{"formula": "cubic Al2Ca", "sg": "Fd-3m, No. 227", "case": "vacancy-O pair (Vac_Al–O_i)", "xc": "RPBE", "remark": "not checked against measurements", "formation energy relative to the most stable O site in the extreme Al-rich limit, where a native defect has zero formation energy [eV]": 1.33, "formation energy relative to the most stable O site in the extreme Ca-rich limit, where a native defect has zero formation energy [eV]": 0.35, "defect formation energy relative to the lowest-energy O site, with chemical potentials halfway between their extremes [eV]": 0.84}
{"formula": "orthorhombic HfSi", "sg": "Pnma, No. 62", "case": "vacancy-O pair (Vac_Hf–O_i)", "xc": "DFT (PBEsol)", "remark": "not checked against measurements", "formation energy relative to the most stable O site in the extreme Hf-rich limit, where a native defect has zero formation energy [eV]": 6.34, "formation energy relative to the most stable O site in the extreme Si-rich limit, where a native defect has zero formation energy [eV]": 0.00, "defect formation energy relative to the lowest-energy O site, with chemical potentials halfway between their extremes [eV]": 2.56}
{"formula": "tetragonal Al3Hf", "sg": "I4/mmm, No. 139", "case": "vacancy-O pair (Vac_Hf–O_i), D0₂₂ phase", "xc": "RPBE", "remark": "not checked against measurements", "formation energy relative to the most stable O site in the extreme Al-rich limit, where a native defect has zero formation energy [eV]": 0.00, "formation energy relative to the most stable O site in the extreme Hf-rich limit, where a native defect has zero formation energy [eV]": 1.44, "defect formation energy relative to the lowest-energy O site, with chemical potentials halfway between their extremes [eV]": 0.36}
{"formula": "rhombohedral CaSi2", "sg": "R-3m, No. 166", "case": "vacancy-O pair (Vac_Ca–O_i), in a hole beside the vacant site", "xc": "DFT (r2SCAN)", "remark": "not checked against measurements; probably only metastable against splitting into two defects", "formation energy relative to the most stable O site in the extreme Ca-rich limit, where a native defect has zero formation energy [eV]": 3.18, "formation energy relative to the most stable O site in the extreme Si-rich limit, where a native defect has zero formation energy [eV]": 0.37, "defect formation energy relative to the lowest-energy O site, with chemical potentials halfway between their extremes [eV]": 1.78}
{"formula": "tetragonal Pt2Si", "sg": "I4/mmm, No. 139", "case": "vacancy-O pair (Vac_Si–O_i), in a hole beside the vacant site", "xc": "DFT (r2SCAN)", "remark": "not checked against measurements", "formation energy relative to the most stable O site in the extreme Pt-rich limit, where a native defect has zero formation energy [eV]": 0.00, "formation energy relative to the most stable O site in the extreme Si-rich limit, where a native defect has zero formation energy [eV]": 4.54, "defect formation energy relative to the lowest-energy O site, with chemical potentials halfway between their extremes [eV]": 2.26}